Calculated properties

## gas-phase ion-pair formation e⁻ + Ru(chd)(CO)3 → Ru(chd)(CO)2⁻ + CO⁺ + e⁻, chd: 1,3-cyclohexadiene
PBE0-D3(BJ)//ωB97X-D3(BJ) results
remark: not checked against measurements
thermodynamic threshold (T = 0 K): 14.56 eV

## Cl atom elimination from IrCl3Br upon gas-phase electron capture to leave the IrCl2Br⁻ anion
r2SCAN-D4//ωB97X-D3(BJ) results
remark: not checked against measurements; a ground state's spin is unsure
thermodynamic threshold (T = 0 K): -0.50 eV

## the gas-phase dissociative ionization e⁻ + W(CO)(PH3) → W(PH3)⁺ + CO + 2 e⁻
r2SCAN-D4//ωB97X-D3(BJ) results
remark: not checked against measurements
thermodynamic threshold (T = 0 K): 8.27 eV

## NH2⁻ formation via In atom loss upon electron attachment to gas-phase In(NH2)
CCSD(T)//ωB97X-D3(BJ) results
remark: not checked against measurements
thermodynamic threshold (T = 0 K): 2.33 eV

## gas-phase DEA reaction RuBr2(CO)3 + e⁻ → RuBr(CO)3 + Br⁻
PBE0-D3(BJ)//ωB97X-D3(BJ) results
remark: not checked against measurements
thermodynamic threshold (T = 0 K): -0.74 eV

## gas-phase dissociative electron attachment e⁻ + SiMe2(NC4H8) → SiMe2 + NC4H8⁻, ligand: pyrrolidino
r2SCAN-D4//ωB97X-D3(BJ) results
remark: not checked against measurements
thermodynamic threshold (T = 0 K): 2.49 eV

## gas-phase dissociative electron attachment e⁻ + Nb(OEt)4 → Nb(OEt)3⁻ + OEt
ωB97M-V//ωB97X-D3(BJ) results
remark: not checked against measurements; a structure keeps a stray imaginary mode
thermodynamic threshold (T = 0 K): 3.74 eV

## gas-phase dissociative electron attachment e⁻ + Si(OMe)3(OPh) → Si(OMe)3 + OPh⁻
r2SCAN-D4//ωB97X-D3(BJ) results
remark: not checked against measurements
thermodynamic threshold (T = 0 K): 2.10 eV

## gas-phase ion-pair formation e⁻ + CF3COMe → CF3⁻ + CH3CO⁺ + e⁻, parent molecule: 1,1,1-trifluoroacetone
PBE0-D3(BJ)//ωB97X-D3(BJ) results
remark: not checked against measurements
thermodynamic threshold (T = 0 K): 9.00 eV

## the gas-phase dissociative ionization e⁻ + VCl3I → VCl3 + I⁺ + 2 e⁻
PBE0-D3(BJ)//ωB97X-D3(BJ) results
remark: not checked against measurements; includes a large, rough spin-orbit shift
thermodynamic threshold (T = 0 K): 12.08 eV

## the gas-phase dissociative ionization e⁻ + GaF3(py) → GaF3⁺ + pyridine + 2 e⁻, py: pyridine
ωB97M-V//ωB97X-D3(BJ) results
remark: not checked against measurements
thermodynamic threshold (T = 0 K): 15.55 eV

## H atom elimination from WHCl4 upon gas-phase electron capture to leave the WCl4⁻ anion
B2GP-PLYP-D3(BJ)//ωB97X-D3(BJ) results
remark: not checked against measurements
thermodynamic threshold (T = 0 K): -0.22 eV

## formation of the C2HF⁺ fragment ion via e⁻ + CF2=CH → C2HF⁺ + F + 2e⁻ in the gas phase, parent molecule: 2,2-difluorovinyl radical
ωB97M-V//ωB97X-D3(BJ) results
remark: not checked against measurements
thermodynamic threshold (T = 0 K): 13.71 eV

## gas-phase dissociative ionization e⁻ + SnMeBr2 → SnBr2 + CH3⁺ + 2 e⁻
r2SCAN-D4//ωB97X-D3(BJ) results
remark: not checked against measurements
thermodynamic threshold (T = 0 K): 11.10 eV

## the gas-phase dissociative ionization e⁻ + TiF4(CO) → TiF3(CO)⁺ + F + 2 e⁻
PBE0-D3(BJ)//ωB97X-D3(BJ) results
remark: not checked against measurements
thermodynamic threshold (T = 0 K): 13.57 eV

## O-atom loss on electron ionization of gaseous MoOI2 (products: MoI2⁺ + O + 2 e⁻)
B2GP-PLYP-D3(BJ)//ωB97X-D3(BJ) results
remark: not checked against measurements
thermodynamic threshold (T = 0 K): 14.81 eV